Simulation summary

## ordered Hf₀.₅Zr₀.₅O₂ (space group Pc), pair made of a strontium atom occupying a hafnium lattice site and a tungsten atom occupying a hafnium lattice site, polar orthorhombic phase, Hf and Zr in alternate (001) planes, charge +1, spin 1/2, about C1 symmetry, nucleus: Hf with 7 O at 2.03 to 2.27 Å, 2.08 Å from the atom with the most spin
r2SCAN on HSE06 geometries results
remark: this charge is never the stable one
net spin on the atom (in its Voronoi cell): -0.013 electrons

## the gas-phase reaction Ru(cyclo[CHCHCHCHN])(EtCp) + SiH(OSiH3)3 → RuH(cyclo[CHCHCHCHN]) + Si(OSiH3)3(cyclo[C(CH2CH3)CHCHCHCH]), second reactant: a molecular model of a hydride; surface modeled: silica
ωB97X-D3(BJ) results
reaction entropy at 298 K and 1 bar: 15.1 J/(mol K)
zero-point contribution to the reaction enthalpy: -8.9 kJ/mol

## shorted parallel-plate capacitor made of (0001)-oriented WZ Zn₀.₆₇Mg₀.₃₃O and (001)-oriented, aluminum-terminated RuAl electrodes, 8 cation layers thick, ordered alloy with zigzag minority-cation chains, CsCl-type RuAl strained to match the film, abrupt interfaces, single domain
r2SCAN+rVV10 results
remark: not checked against measurements; the electrode is strained by up to 5.9%; carriers spilled into the film in r2SCAN+rVV10, so barriers and fields reflect a pinned band edge, not the interface
out-of-plane polarization in the film's middle as a share of the bulk's: 99 %

## gaseous Cr(C2Me2)(CO)4, name: (2-butyne)tetracarbonylchromium
r2SCAN-D4//ωB97X-D3(BJ) results
remark: not checked against measurements
vertical ionization energy: 7.72 eV
adiabatic ionization energy: 7.60 eV
vertical electron affinity: 0.79 eV
adiabatic electron affinity: 1.26 eV
anion vertical detachment energy: 1.68 eV

## gaseous GeMe3Cl, name: chlorotrimethylgermane
binary-encounter-Bethe (BEB) theory on G0W0 levels//ωB97X-D3(BJ) results
remark: this method missed its lab check
peak total electron-impact ionization cross section: 16.7 Å²

## oxidative addition CuI(g) + CH₄(g) → CuH(CH₃)I(g)
transition-state theory with Eckart tunneling on PW6B95-D3(BJ)//ωB97X-D3(BJ) results
remark: the same calculation in ωB97M-V missed its lab check on rates; needs a change of spin, so may be far slower; may be far slower at low pressure; a path in another spin may be far faster
log10 of the rate constant in cm³ molecule⁻¹ s⁻¹ (100 °C, triplet path, high-pressure limit): -58.7
log10 of the rate constant in cm³ molecule⁻¹ s⁻¹ (200 °C, triplet path, high-pressure limit): -48.5
log10 of the rate constant in cm³ molecule⁻¹ s⁻¹ (300 °C, triplet path, high-pressure limit): -41.8
log10 of the rate constant in cm³ molecule⁻¹ s⁻¹ (400 °C, triplet path, high-pressure limit): -37.0

## otherwise hydrogen-terminated Si(110) surface, band of the umbrella of SiH3 bonded to Si (one mode per cell) at the reacting site after the step SiH3CH3(g) → SiH3* + CH3* (at two bonded surface atoms (bare Si and bare Si)), cell covering 1.3 square nanometres
r2SCAN+rVV10 results
remark: the product may have lower forms
harmonic wavenumber: 866 cm-1
harmonic wavenumber with D in place of H: 643 cm-1

## amorphous Ga₂O₃, O atom (bonded to 3 Ga; 3.84 Å from the defect) at interstitial H (charge +1; as a hydroxyl; nearest metals Ga at 2.4 Å, Ga at 2.4 Å, Ga at 2.8 Å, Ga at 3.0 Å and Ga at 3.3 Å)
r2SCAN meta-GGA results
remark: not checked against measurements; a learned potential made the glass; without the cell's charged background, about 0.2 eV higher per unit of positive charge; with the core hole its sign may differ
initial-state O 1s binding-energy shift (relative to its element's mean in the defect-free film): -0.10 eV
initial-state O 1s binding-energy shift (relative to the same atom without the defect): -0.14 eV

## C-type yttrium(III) oxide, pair made of an aluminum atom occupying an yttrium lattice site and an oxygen vacancy, charge -2, on the Y site with 6 O at 2.25 to 2.33 Å, atom: Y with 5 O at 2.24 to 2.44 Å, 2.2 Å from the defect
r2SCAN meta-GGA results
remark: the vacancy's electrons may be shared out unevenly
Bader charge of Y (ground state): 1.93 e
change in the Bader charge of Y (from the perfect crystal): -0.27 e

## deprotonation of [WO₂(C₂HO₄)(C₂H₂O₄)(OH)(H₂O)] in water to give [WO₂(C₂HO₄)(C₂O₄)(H₂O)]⁻, H₂O and H⁺, ligand, in any protonation state: oxalate
r2SCAN-D4/SMD//B3LYP-D4 with no outer waters and a literature proton hydration energy results
remark: the same calculation in ωB97M-V/SMD missed its lab check; the method's mean absolute error on like measurements is 4.0 log units
pKa at 25 °C: -8.7

## gaseous TeH(SiH3), name: hydrido(silyl)tellurium
binary-encounter-Bethe (BEB) theory on G0W0 levels//ωB97X-D3(BJ) results
remark: not checked against measurements
electron-impact ionization rate coefficient (Maxwellian electrons, kT = 2 eV): 6.7e-16 m³/s
electron-impact ionization rate coefficient (Maxwellian electrons, kT = 3 eV): 4.4e-15 m³/s
electron-impact ionization rate coefficient (Maxwellian electrons, kT = 5 eV): 2.3e-14 m³/s
electron-impact ionization rate coefficient (Maxwellian electrons, kT = 10 eV): 9.9e-14 m³/s

## gallium mononitride, pair made of an indium atom occupying a gallium lattice site and a magnesium atom occupying a gallium lattice site, charge state -1, Cs symmetry
PBEsol at r2SCAN's lattice results
mean distance from Mg to 4 N neighbours (for the defect's Mg): 2.034 Å

## germanium, pair made of a substitutional bismuth impurity and a substitutional phosphorus impurity, spin-polarized, total moment 1 μB at charge state +1 and 0 μB at charge state 0
HISS results
remark: one charge is never the lowest (negative U); it has rearranged away from the named sites; one vibration describes it poorly; such barriers missed their lab check, and real ones can be far lower
Marcus capture barrier (electron capture at charge +1): 0.00 eV
classical capture barrier from the configuration-coordinate curves (hole capture at charge 0): 0.04 eV
Marcus capture barrier (hole capture at charge 0): 0.01 eV

## intermediate of the gas-phase ligand exchange Ir(Me-amd)(CO)2 + Si2H6 → IrH(CO)2 + CH3NC(CH3)N(CH3)SiH2SiH3, singlet, whose only reacting bonds are the old Ir-N and the new Ir-H; Me-amd: N,N'-dimethylacetamidinate
r2SCAN-D4//ωB97X-D3(BJ) results
remark: not checked against measurements
enthalpy at 298 K relative to the separated reactants: -63.4 kJ/mol

## a-GaZnO (Ga:Zn = 1:2), O atom (neighbours Ga at 1.78 Å (which has 3 O), Zn at 1.94 Å (4 O), Zn at 2.05 Å (4 O); 2.56 Å from the defect) at an O vacancy (charge +2; the missing O was bonded to 1 Ga and 2 Zn; nearest metals Zn at 2.1 Å, Zn at 2.1 Å, Ga at 2.5 Å, Zn at 2.9 Å and Zn at 3.3 Å)
r2SCAN with half a core hole results
remark: such values missed their lab check; a learned potential made the glass; includes a lasting rearrangement of the glass
shift of the onset of the O K-edge absorption (relative to the same atom without the defect): -0.58 eV
shift of the centroid of the O K-edge absorption (relative to the same atom without the defect): -0.50 eV

## amorphous Ga-Zn oxide (Ga:Zn = 2:1), Zn atom (bonded to 4 O and 1 H; to 4 O without the defect; 2.11 Å from the defect) at interstitial H (charge -1; as H on metal; nearest metals Ga at 1.6 Å, Zn at 2.1 Å, Ga at 2.3 Å, Ga at 2.9 Å and Ga at 3.1 Å)
r2SCAN meta-GGA results
remark: such values missed their lab check; a learned potential made the glass; usually not the lowest form at this charge; includes a lasting rearrangement of the glass
quadrupole coupling C_Q of ⁶⁷Zn: -23.5 MHz
field-gradient asymmetry η: 0.39

## reaction Si2Cl6* → 2 SiCl3* on Si-terminated CoSi2(111) precovered with 3.4 acac per nm², 1.49 nm² cell, acac: acetylacetonate
harmonic transition-state theory on r2SCAN+rVV10//rev-vdW-DF2 results
remark: the same calculation in rev-vdW-DF2 missed its lab check on clean surfaces' barriers; the surface itself rearranges; the layer rearranges into a lower form than its reference; the layer has a lower arrangement that the search missed; counts from the reactant's rearranged layer; the top may be too high, as its layer is in a higher form than the reactant's; the barrier may be too low, as DFT didn't follow the whole path; may be too fast, as any rise to the separated fragments isn't counted
log10 of the forward rate constant in s⁻¹ (200 °C): -13.8
log10 of the forward rate constant in s⁻¹ (300 °C): -8.9
log10 of the forward rate constant in s⁻¹ (400 °C): -5.5

## amorphous In-Ga-Zn oxide (In:Ga:Zn = 3:1:2), O atom (bonded to 4 In and 1 Zn; to 3 In and 1 Zn without the defect; 3.17 Å from the defect) at an O vacancy (charge +2; the missing O was bonded to 4 In; nearest metals In at 2.3 Å, In at 2.4 Å, In at 2.5 Å, In at 2.6 Å and Ga at 3.5 Å)
r2SCAN meta-GGA results
remark: not checked against measurements; a learned potential made the glass; without the cell's charged background, about 0.2 eV higher per unit of positive charge; with the core hole its sign may differ
initial-state O 1s binding-energy shift (relative to its element's mean in the defect-free film): -0.04 eV
initial-state O 1s binding-energy shift (relative to the same atom without the defect): 0.11 eV

## first transition state in the aqueous cleavage of the Si-N bond of Si(SiH3)3-NHSiH3 (a cluster model of silicon-rich nitride) by OH⁻, 3 further explicit waters, etchant at 1 mol/L, associative path; at this point: Si-O forms
ωB97M-V/SMD//B3LYP-D4 results
Si-N Wiberg bond order (bond to the leaving group): 0.80
intrinsic atomic orbital charge on the central Si: 0.53 e
intrinsic atomic orbital charge on the leaving N: -1.15 e
Si-O Wiberg bond order (forming bond): 0.15

## amorphous In-Ga oxide (In:Ga = 1:1), O atom (bonded to 3 In; 3.49 Å from the defect) at an O vacancy with one H 3.7 Å away (charge -1; as H on metal; the missing O was bonded to 1 In and 2 Ga; the metals nearest to the vacant site are In at 1.5 Å, In at 2.0 Å, In at 2.4 Å, In at 3.3 Å and Ga at 3.3 Å)
r2SCAN meta-GGA results
remark: not checked against measurements; a learned potential made the glass; it may ionize in a larger cell; metals trap two of the electrons, and in HSE06 such forms are almost never as stable as charge +1; without the cell's charged background, about 0.2 eV higher per unit of positive charge; with the core hole its sign may differ
initial-state O 1s binding-energy shift (relative to its element's mean in the defect-free film): -0.28 eV
initial-state O 1s binding-energy shift (relative to the same atom without the defect): -0.20 eV

## a-SiO₂ terminated by OH at an areal density of 4.1 nm⁻², band of the rock of CH3 bonded to N (mixed with the antisymmetric deformation of CH3 bonded to N; the highest in wavenumber of 3 such; one mode per cell) at the reacting site before the step O-H* + (O)2Hf(C5H5)(NMe2)* → (O)3Hf(C5H5)* + HNMe2 (earlier: HfCp(NMe2)3 binds at O-H and loses NMe2 as HNMe2, then the grafted group loses NMe2 as HNMe2 to another O-H), cell covering 1.5 square nanometres
rev-vdW-DF2 results
remark: such values missed their lab check in r2SCAN+rVV10; one small patch, and a learned potential made the glass
harmonic wavenumber: 1239 cm-1

## pristine AlAs(110), reaction Zn(C2H5)2(g) → ZnC2H5* + C2H5* (dissociative adsorption; ZnC2H5 goes to the As atom and C2H5 to the Al atom) at two bonded surface atoms (bare Al and bare As), calculated in a cell of 1.36 square nanometers
r2SCAN+rVV10 results
change in the cell's outward dipole (with the products adsorbed, from the surface before the step): 0.23 e Å

## bare Ir(111), band of the skeletal bend at N bonded to two C and two Ir (mixed with the skeletal bend at Ir bonded to 9 Ir and N; the 3rd highest in wavenumber of 3 such; one mode per cell) at the reacting site before the step SiMe3* → SiMe2* + Me* (earlier: SiMe3(NMe2) dissociates at its bond to NMe2), 1.0 nm² cell
r2SCAN+rVV10 results
share of the named motion in the band: 49 %

## reaction MoHCp(CO)3* → MoCp(CO)3* + H* on Mo(110) precovered with 9.1 NH per nm², 1.75 nm² of surface per periodic cell
RPBE//rev-vdW-DF2 results
remark: an adsorbed state may be short-lived; it may split as it lands; the layer has a lower arrangement that the search missed; no saddle was found on the path
energy of the proposed path's top above the adsorbed reactant: 0.40 eV

## amorphous multicomponent oxide with In, Ga and Zn cations in a mole ratio of 1:1:2, O atom (bonded to 1 Ga and 2 Zn; 3.42 Å from the defect) at an O vacancy holding two H (charge +2; as one H on metal and a hydroxyl; the missing O was bonded to 1 In, 1 Ga and 2 Zn; nearest metals Zn at 2.0 Å, Zn at 2.0 Å, In at 2.2 Å, Ga at 2.4 Å and Zn at 3.4 Å)
HSE06 on r2SCAN geometries results
remark: such values missed their lab check; a learned potential made the glass
quadrupole coupling C_Q of ¹⁷O: 4.64 MHz

## gas-phase dissociative ionization e⁻ + Mo(CO)5(NMe3) → Mo(CO)5⁺ + NMe3 + 2 e⁻
r2SCAN-D4//ωB97X-D3(BJ) results
remark: not checked against measurements
thermochemical threshold energy at 0 K: 9.81 eV

## bare monoclinic-phase HfO₂ (001) substrate, surface O atom (bonded to 2 Hf, and to Zn of the adsorbate; level with the adsorbate-free surface's top heavy atom; one of 2 alike) beside intact adsorbed ZnEt2, coverage = 0.95/nm2
PBEsol ΔSCF on r2SCAN+rVV10 geometries results
remark: its lab check passed, but had no case like this; the surface is metastable, as it has a lower form
core-level O 1s binding energy (from the vacuum level of the adsorbate-free surface, calibrated to one measured line): 535.51 eV
core-level O 1s binding-energy shift (relative to the substrate's own line): -0.67 eV

## the reaction Hf(CH3O)(MeCp)2(CH3)(NH)* → Hf(CH3O)(MeCp)2(CH3)* + NH* on Hf/N-terminated HfN(100)
harmonic transition-state theory on rev-vdW-DF2 results
remark: this method missed its lab check on barriers
log10 of the forward rate constant in s⁻¹ (200 °C): -4.9
log10 of the forward rate constant in s⁻¹ (300 °C): -1.9
log10 of the forward rate constant in s⁻¹ (400 °C): 0.2
log10 of the backward rate constant in s⁻¹ (300 °C, per site at unit coverages): -0.6

## Li/Ta co-doped zinc-blende GaN (12.5% Li and 12.5% Ta, as fractions of cation sites), fully relaxed Ga₃₆Li₆Ta₆N₄₈ supercell, one special quasi-random structure
r2SCAN meta-GGA results
remark: the same calculation in HSE06 missed its lab check
theoretical band gap (counting any defect levels): 1.4 eV

## polar Pca2₁ orthorhombic Hf₀.₅Zr₀.₅O₂, Hf₁₆Zr₁₆O₆₄ SQS (one configuration), (101) film strained biaxially by -3%, collective polarization reversal, o-t-o path
r2SCAN+rVV10 results
remark: not checked against measurements
switching barrier: 47.8 meV per formula unit
spontaneous polarization (half the charge switched along c): 60.2 μC/cm²
spontaneous polarization (normal to the film): 44.6 μC/cm²

## Hf₀.₂₅Zr₀.₇₅O₂ (polar orthorhombic Pca2₁) doped with Ga on 6.25% of the cation sublattice and charge-balanced by vacancies on 1.56% of O sites, fully relaxed Zr₂₃Hf₇Ga₂O₆₃ supercell, one special quasi-random structure
r2SCAN+rVV10 results
remark: not checked against measurements
Hill bulk modulus: 202 GPa
Hill shear modulus: 93 GPa

## titanium trialuminide (space group I4/mmm), D0₂₂-type, tensile strain along [100] with all other stress components relaxed
DFT (PBEsol) results
remark: the same calculation in r2SCAN missed its lab check
ideal tensile strength (first peak of the true stress): 16.8 GPa